- tetragonal TiSrO3, (100) facet, 5.6 Å slab: SevenNet-0 (machine-learned potential) surface formation energy 0.7 J m-2
- Ni2MnScP2 (space group Pmc21, orthorhombic), (010) facet, 13.7 Å slab: r2SCAN (remark: doubtful: it includes the strain energy of another functional's geometry) surface formation energy 1.9 J m-2
- Au3K2 (space group Immm, orthorhombic), (100) facet, 4.8 Å slab: PET-MAD-S 1.6 (machine-learned potential) surface formation energy 0.4 J m-2
- InGaAlP3 (space group P3m1), (11-20) surface, 7.9 Å film: PBEsol surface formation energy 0.8 J m-2
- MnP-type NiSi (space group Pnma, orthorhombic), (100) facet, 10.3 Å slab: WC (remark: doubtful: it includes the strain energy of another functional's geometry) surface formation energy 2.4 J m-2
- LaIrSi-type PtBaAs, (001) facet, 10.1 Å slab: PET-OMAD-S (machine-learned potential) surface formation energy 0.7 J m-2
- MoW2Si6 (space group C222, orthorhombic), (001) facet, 19.9 Å slab: r2SCAN (remark: doubtful: it includes the strain energy of another functional's geometry) surface formation energy 2.1 J m-2
- body-centered cubic Ta, (110) facet, 18.8 Å slab: EAM (force field) surface formation energy 2.0 J m-2 [expt.: Ta (Im-3m): mean surface energy 2.5 J/m² (at the melting point)]
- In2AlN3 (space group Imm2), (010) surface, 10.2 Å film: PBEsol surface formation energy 1.7 J m-2
- CaF2-type NiSi2, (111) facet, 12.4 Å slab: rev-vdW-DF2 (remark: doubtful: it includes the strain energy of another functional's geometry) surface formation energy 1.2 J m-2
- orthorhombic BaCl2 (space group Pnma, orthorhombic), (001) facet, 4.7 Å slab: r2SCAN (remark: doubtful: it includes the strain energy of another functional's geometry) surface formation energy 0.2 J m-2
- CoTi (space group Pm-3m, cubic), (110) facet, 10.4 Å slab: MEAM (force field) surface formation energy 2.8 J m-2
- ordered PdSn0.5Ge0.5 (space group Pmn21, orthorhombic), (100) facet, 7.1 Å slab: PBEsol (remark: doubtful: it includes the strain energy of another functional's geometry) surface formation energy 1.3 J m-2
- Co2PBr (space group P-6m2, hexagonal), (11-20) facet, 6.5 Å slab: PBE surface formation energy 0.5 J m-2
- GaScN2 (space group R3m), (11-20) surface, 6.6 Å film: LDA (remark: doubtful: it includes the strain energy of another functional's geometry) surface formation energy 1.7 J m-2
- PdCdO2 (space group Pmna, orthorhombic), (110) facet, 3.5 Å slab: MACE-MPA-0 (machine-learned potential) surface formation energy 0.9 J m-2